{"compound": "VNbS4(010) surface", "space_group": "Cmmm, #65", "system": "12.4 Å thick film", "method": "PET-OMAD-S (machine-learned potential)", "surface energy γ [J m⁻²]": 0.40}
{"compound": "ordered PtSe1.25Te0.75", "space_group": "P3m1, #156", "system": "As on the Te site (site 1 of 3), 1 of 9 replaced", "method": "PBE+D3(BJ)", "lattice constant a [Å]": 3.873, "c-axis length [Å]": 19.48, "average nearest-neighbor distance at the 3-coordinate dopant site [Å]": 2.508, "change in average atomic volume [%]": -0.835}
{"compound": "cubic CoZrF6", "space_group": "Fm-3m, #225", "method": "r2SCAN+rVV10", "electron spin polarization in an energy window around E_F [%]": -100, "maximum local spin moment [Bohr magnetons]": 2.635}
{"compound": "ScNbB2", "space_group": "Pmc21, #26", "system": "neutral Sc on the Nb site, supercell size: 32 atoms, reference: pure elements", "method": "PBEsol", "remark": "doubtful: it includes the strain energy of another functional's geometry", "formation energy [eV]": 0.43}
{"compound": "Zr2NbMoN4", "space_group": "Pmm2, #25", "system": "neutral vacant Zr site (site 2 of 2), supercell size: 32 atoms, reference: pure elements", "method": "r2SCAN", "formation energy [eV]": 3.86}
{"compound": "ordered W0.5Mo0.5Se2", "space_group": "Pmma, #51", "system": "ultrathin sheet, 4-layer-thick film", "method": "PBE+D3(BJ)", "hole effective mass (harmonic mean over directions) [m_e]": 0.857}
{"compound": "ordered Sn0.375Si0.625", "space_group": "R3m, #160", "system": "Sb on the Sn site (site 1 of 3), +1.6% equibiaxial strain parallel to (0001), Sb doping level 16.7%", "method": "r2SCAN", "near-Fermi-level density of states (DOS, window half-width ≈ 0.4 eV) [states/eV per atom]": 0.192}
{"compound": "Li3Al2GaO6", "space_group": "C2/m, #12", "method": "PBEsol", "ε_∞ (isotropic average)": 3.778}
{"compound": "ordered RuTa0.5Nb0.5O4", "space_group": "Immm, #71", "method": "PBE", "atomic volume [Å^3/atom]": 11.5}
{"compound": "Fe2CoAl", "space_group": "P4/mmm", "method": "PBEsol", "lattice constant a [Å]": 2.701, "c-axis length [Å]": 6.211, "ρ_calc [g/cm3]": 7.241, "average nearest-neighbor distance [Å]": 2.437, "shortest nearest-neighbor distance [Å]": 2.412}
{"compound": "In2TeSe", "space_group": "P63mc", "method": "MACE-MPA-0+D3(BJ) (machine-learned potential)", "atomic volume [Å^3/atom]": 32.7}
{"compound": "ordered Hf0.5Zr0.5Si", "system": "(100) slab, ~11 Å thick, indexed on the ordered crystal's axes, outermost Zr replaced by Sc", "method": "PBEsol", "work function [eV]": 3.69}